When FeB-type hafnium monosilicide is calculated with rev-vdW-DF2 (remark: not checked against measurements), the harmonic free energy of formation at 200 °C is -0.776 eV/atom, the harmonic free energy of formation at 300 °C is -0.772 eV/atom and the harmonic free energy of formation at 400 °C is -0.768 eV/atom.

We ran RPBE//rev-vdW-DF2 on niobium(V) iodide (NbI$_5$) [No. 2] (remark: not checked against measurements; has imaginary modes) and found that its harmonic free energy of formation at 200 °C (from solid Nb and I2 gas at 1 bar) is -0.102 eV/atom, its harmonic free energy of formation at 300 °C (from solid Nb and I2 gas at 1 bar) is -0.039 eV/atom and its harmonic free energy of formation at 400 °C (from solid Nb and I2 gas at 1 bar) is 0.023 eV/atom.

We ran optB88-vdW//rev-vdW-DF2 on r-TiAl$_2$ (remark: not checked against measurements) and found that its harmonic free energy of formation at 200 °C is -0.408 eV/atom, its harmonic free energy of formation at 300 °C is -0.401 eV/atom and its harmonic free energy of formation at 400 °C is -0.394 eV/atom.

When Pt$_6$Si$_5$ [No. 11] is calculated with optB88-vdW//rev-vdW-DF2 (remark: not checked against measurements), the harmonic free energy of formation at 200 °C is -0.607 eV/atom, the harmonic free energy of formation at 300 °C is -0.608 eV/atom and the harmonic free energy of formation at 400 °C is -0.609 eV/atom.

We ran rev-vdW-DF2 on β-molybdenum(III) chloride (remark: not checked against measurements; open d shells are described poorly without a U) and found that its harmonic free energy of formation at 200 °C (from solid Mo and Cl2 gas at 1 bar) is -0.748 eV/atom, its harmonic free energy of formation at 300 °C (from solid Mo and Cl2 gas at 1 bar) is -0.687 eV/atom and its harmonic free energy of formation at 400 °C (from solid Mo and Cl2 gas at 1 bar) is -0.627 eV/atom.

When Ir$_3$Si$_4$ [No. 62] is calculated with rev-vdW-DF2 (remark: not checked against measurements), the harmonic free energy of formation at 200 °C is -0.613 eV/atom, the harmonic free energy of formation at 300 °C is -0.612 eV/atom and the harmonic free energy of formation at 400 °C is -0.612 eV/atom.

We ran rev-vdW-DF2 on CrB-type ScSi [Cmcm] (remark: not checked against measurements) and found that its harmonic free energy of formation at 200 °C is -0.835 eV/atom, its harmonic free energy of formation at 300 °C is -0.831 eV/atom and its harmonic free energy of formation at 400 °C is -0.827 eV/atom.

We ran optB88-vdW//rev-vdW-DF2 on tetragonal Pt$_3$Al [No. 127] (remark: not checked against measurements) and found that its harmonic free energy of formation at 200 °C is -0.695 eV/atom, its harmonic free energy of formation at 300 °C is -0.693 eV/atom and its harmonic free energy of formation at 400 °C is -0.691 eV/atom.

We ran RPBE//rev-vdW-DF2 on CrB-type ZrAl [No. 63] (remark: not checked against measurements) and found that its harmonic free energy of formation at 200 °C is -0.446 eV/atom, its harmonic free energy of formation at 300 °C is -0.441 eV/atom and its harmonic free energy of formation at 400 °C is -0.436 eV/atom.

When NbBr5 [Pnma] is calculated with RPBE//rev-vdW-DF2 (remark: not checked against measurements), the harmonic free energy of formation at 200 °C (from solid Nb and Br2 gas at 1 bar) is -0.536 eV/atom, the harmonic free energy of formation at 300 °C (from solid Nb and Br2 gas at 1 bar) is -0.473 eV/atom and the harmonic free energy of formation at 400 °C (from solid Nb and Br2 gas at 1 bar) is -0.412 eV/atom.

We ran rev-vdW-DF2 on Hf$_2$Al$_3$ [No. 43] (remark: not checked against measurements) and found that its harmonic free energy of formation at 200 °C is -0.399 eV/atom, its harmonic free energy of formation at 300 °C is -0.394 eV/atom and its harmonic free energy of formation at 400 °C is -0.389 eV/atom.

When C40 TaSi2 [P6422] is calculated with optB88-vdW//rev-vdW-DF2 (remark: not checked against measurements), the harmonic free energy of formation at 200 °C is -0.319 eV/atom, the harmonic free energy of formation at 300 °C is -0.316 eV/atom and the harmonic free energy of formation at 400 °C is -0.313 eV/atom.

We ran r2SCAN+rVV10//rev-vdW-DF2 on D019 trititanium aluminide (remark: not checked against measurements) and found that its harmonic free energy of formation at 200 °C is -0.289 eV/atom, its harmonic free energy of formation at 300 °C is -0.285 eV/atom and its harmonic free energy of formation at 400 °C is -0.280 eV/atom.

When titanium(IV) fluoride (TiF$_4$) [No. 62] is calculated with RPBE//rev-vdW-DF2 (remark: not checked against measurements; has imaginary modes), the harmonic free energy of formation at 200 °C (from solid Ti and F2 gas at 1 bar) is -2.950 eV/atom, the harmonic free energy of formation at 300 °C (from solid Ti and F2 gas at 1 bar) is -2.889 eV/atom and the harmonic free energy of formation at 400 °C (from solid Ti and F2 gas at 1 bar) is -2.829 eV/atom.

When TiCl4 [P21/c] is calculated with r2SCAN+rVV10//rev-vdW-DF2 (remark: not checked against measurements; has imaginary modes), the harmonic free energy of formation at 200 °C (from solid Ti and Cl2 gas at 1 bar) is -1.603 eV/atom, the harmonic free energy of formation at 300 °C (from solid Ti and Cl2 gas at 1 bar) is -1.548 eV/atom and the harmonic free energy of formation at 400 °C (from solid Ti and Cl2 gas at 1 bar) is -1.495 eV/atom.

When Zr$_3$P [No. 86] is calculated with RPBE//rev-vdW-DF2 (remark: not checked against measurements), the harmonic free energy of formation at 200 °C (from solid Zr and black phosphorus) is -0.842 eV/atom, the harmonic free energy of formation at 300 °C (from solid Zr and black phosphorus) is -0.837 eV/atom and the harmonic free energy of formation at 400 °C (from solid Zr and black phosphorus) is -0.832 eV/atom.

When triniobium octabromide (Nb$_3$Br$_8$) [No. 166] is calculated with RPBE//rev-vdW-DF2 (remark: not checked against measurements; open d shells are described poorly without a U), the harmonic free energy of formation at 200 °C (from solid Nb and Br2 gas at 1 bar) is -0.557 eV/atom, the harmonic free energy of formation at 300 °C (from solid Nb and Br2 gas at 1 bar) is -0.494 eV/atom and the harmonic free energy of formation at 400 °C (from solid Nb and Br2 gas at 1 bar) is -0.432 eV/atom.

We ran rev-vdW-DF2 on hafnium dodecaboride (HfB$_{12}$) [No. 225] (remark: not checked against measurements) and found that its harmonic free energy of formation at 200 °C is -0.211 eV/atom, its harmonic free energy of formation at 300 °C is -0.213 eV/atom and its harmonic free energy of formation at 400 °C is -0.216 eV/atom.

When MoF3 [R-3c] is calculated with RPBE//rev-vdW-DF2 (remark: not checked against measurements; has imaginary modes; open d shells are described poorly without a U), the harmonic free energy of formation at 200 °C (from solid Mo and F2 gas at 1 bar) is -1.853 eV/atom, the harmonic free energy of formation at 300 °C (from solid Mo and F2 gas at 1 bar) is -1.796 eV/atom and the harmonic free energy of formation at 400 °C (from solid Mo and F2 gas at 1 bar) is -1.739 eV/atom.

We ran rev-vdW-DF2 on anti-CdI2-type dititanium monoxide [No. 164] (remark: not checked against measurements) and found that its harmonic free energy of formation at 200 °C (from solid Ti and O2 gas at 1 bar) is -1.761 eV/atom, its harmonic free energy of formation at 300 °C (from solid Ti and O2 gas at 1 bar) is -1.726 eV/atom and its harmonic free energy of formation at 400 °C (from solid Ti and O2 gas at 1 bar) is -1.690 eV/atom.

When V$_8$N [No. 136] is calculated with r2SCAN+rVV10//rev-vdW-DF2 (remark: not checked against measurements), the harmonic free energy of formation at 200 °C (from solid V and N2 gas at 1 bar) is -0.324 eV/atom, the harmonic free energy of formation at 300 °C (from solid V and N2 gas at 1 bar) is -0.308 eV/atom and the harmonic free energy of formation at 400 °C (from solid V and N2 gas at 1 bar) is -0.292 eV/atom.

When β-molybdenum diboride [No. 166] is calculated with r2SCAN+rVV10//rev-vdW-DF2 (remark: not checked against measurements), the harmonic free energy of formation at 200 °C is -0.463 eV/atom, the harmonic free energy of formation at 300 °C is -0.463 eV/atom and the harmonic free energy of formation at 400 °C is -0.463 eV/atom.

When V3P [P42/n] is calculated with optB88-vdW//rev-vdW-DF2 (remark: not checked against measurements), the harmonic free energy of formation at 200 °C (from solid V and black phosphorus) is -0.596 eV/atom, the harmonic free energy of formation at 300 °C (from solid V and black phosphorus) is -0.588 eV/atom and the harmonic free energy of formation at 400 °C (from solid V and black phosphorus) is -0.580 eV/atom.

We ran optB88-vdW//rev-vdW-DF2 on Hf$_2$Zn [No. 139] (remark: not checked against measurements) and found that its harmonic free energy of formation at 200 °C is -0.166 eV/atom, its harmonic free energy of formation at 300 °C is -0.164 eV/atom and its harmonic free energy of formation at 400 °C is -0.162 eV/atom.

We ran rev-vdW-DF2 on Hf$_4$Al$_3$ [No. 191] (remark: not checked against measurements) and found that its harmonic free energy of formation at 200 °C is -0.370 eV/atom, its harmonic free energy of formation at 300 °C is -0.365 eV/atom and its harmonic free energy of formation at 400 °C is -0.361 eV/atom.

When Ti7P4 [C2/m] is calculated with optB88-vdW//rev-vdW-DF2 (remark: not checked against measurements), the harmonic free energy of formation at 200 °C (from solid Ti and black phosphorus) is -1.112 eV/atom, the harmonic free energy of formation at 300 °C (from solid Ti and black phosphorus) is -1.105 eV/atom and the harmonic free energy of formation at 400 °C (from solid Ti and black phosphorus) is -1.099 eV/atom.

When A15 trimolybdenum silicide [No. 223] is calculated with optB88-vdW//rev-vdW-DF2 (remark: not checked against measurements), the harmonic free energy of formation at 200 °C is -0.246 eV/atom, the harmonic free energy of formation at 300 °C is -0.245 eV/atom and the harmonic free energy of formation at 400 °C is -0.245 eV/atom.

When diplatinum silicide (Pt$_2$Si) [No. 139] is calculated with rev-vdW-DF2 (remark: not checked against measurements), the harmonic free energy of formation at 200 °C is -0.666 eV/atom, the harmonic free energy of formation at 300 °C is -0.665 eV/atom and the harmonic free energy of formation at 400 °C is -0.665 eV/atom.

We ran RPBE//rev-vdW-DF2 on B27 titanium monosilicide (remark: not checked against measurements) and found that its harmonic free energy of formation at 200 °C is -0.719 eV/atom, its harmonic free energy of formation at 300 °C is -0.714 eV/atom and its harmonic free energy of formation at 400 °C is -0.709 eV/atom.

When zirconium(III) chloride (ZrCl$_3$) [No. 193] is calculated with rev-vdW-DF2 (remark: not checked against measurements; has imaginary modes; open d shells are described poorly without a U), the harmonic free energy of formation at 200 °C (from solid Zr and Cl2 gas at 1 bar) is -1.632 eV/atom, the harmonic free energy of formation at 300 °C (from solid Zr and Cl2 gas at 1 bar) is -1.575 eV/atom and the harmonic free energy of formation at 400 °C (from solid Zr and Cl2 gas at 1 bar) is -1.519 eV/atom.

We ran optB88-vdW//rev-vdW-DF2 on bixbyite scandium(III) oxide (remark: not checked against measurements) and found that its harmonic free energy of formation at 200 °C (from solid Sc and O2 gas at 1 bar) is -3.555 eV/atom, its harmonic free energy of formation at 300 °C (from solid Sc and O2 gas at 1 bar) is -3.496 eV/atom and its harmonic free energy of formation at 400 °C (from solid Sc and O2 gas at 1 bar) is -3.437 eV/atom.

We ran rev-vdW-DF2 on Ti3Si [P42/n] (remark: not checked against measurements) and found that its harmonic free energy of formation at 200 °C is -0.483 eV/atom, its harmonic free energy of formation at 300 °C is -0.482 eV/atom and its harmonic free energy of formation at 400 °C is -0.480 eV/atom.